First-principles data

Crystal & Symmetry & System & Theory & Remark & Result \\
\hline
gold(III) oxide(010) slab & Fdd2 & 6.4 Å slab & DFT-LDA & - & CBM depth below vacuum 6.75 eV \\
Zr3C2N(10-10) slab & P-31m & 14.6 Å slab & r²SCAN & doubtful: it includes the strain energy of another functional's geometry & surface energy γ 2.83 J m⁻² \\
ordered Cd0.75Zn0.25S & P3m1 & neutral zinc self-interstitial, biaxial ε∥ = -2.4%, (0001) plane in the ordered lattice's basis, cell size 32 atoms, μi at pure-element values & PET-OMat-S+D3(BJ) (machine-learned potential) & - & defect formation enthalpy ΔHf 2.30 eV \\
PtZrSi(110) slab & F-43m & 10.7 Å slab & DFT-LDA & doubtful: it includes the strain energy of another functional's geometry & surface energy γ 2.28 J m⁻² \\